Computed values

* In₄SiCS₂ (I-42m): HSE enthalpy of formation 0.0 eV atom⁻¹
* Sr₄Mg₂Bi₃P (Cm): PET-OMat-S (machine-learned potential) enthalpy of formation -0.8 eV atom⁻¹
* SrYCuSTe₂ (Cmcm): vdW-DF3-opt2 (remark: doubtful: it includes the strain energy of another functional's geometry) enthalpy of formation -1.4 eV atom⁻¹
* In2Ga2S3Se (Cm), sheet, 1 layer: rev-vdW-DF2 enthalpy of formation -0.6 eV atom⁻¹
* LuPd4 (I4/m): HSE (remark: doubtful: it includes the strain energy of another functional's geometry) enthalpy of formation -0.8 eV atom⁻¹
* BaCu₄P₂ (C2/m): r²SCAN+SOC enthalpy of formation -0.5 eV atom⁻¹
* Ti₃TaSn₂ (P-3m1): vdW-DF-C09 (remark: doubtful: it includes the strain energy of another functional's geometry) enthalpy of formation -0.3 eV atom⁻¹
* ordered Fe₃Si₀.₂₅Ge₀.₇₅ (Pm-3m): TM (remark: doubtful: it includes the strain energy of another functional's geometry) enthalpy of formation -0.2 eV atom⁻¹
* V₂Ru (P-3m1): OFR2 (remark: doubtful: it includes the strain energy of another functional's geometry) enthalpy of formation -0.3 eV atom⁻¹
* Ba₄Mg₄AlGa₃ (I4mm): WC (remark: doubtful: it includes the strain energy of another functional's geometry) enthalpy of formation -0.3 eV atom⁻¹
* Sr4MoWO8 (Cmmm): MS2 (remark: doubtful: it includes the strain energy of another functional's geometry) enthalpy of formation -2.6 eV atom⁻¹
* ZrTi₂GeO₈ (Cmm2): WC (remark: doubtful: it includes the strain energy of another functional's geometry) enthalpy of formation -2.8 eV atom⁻¹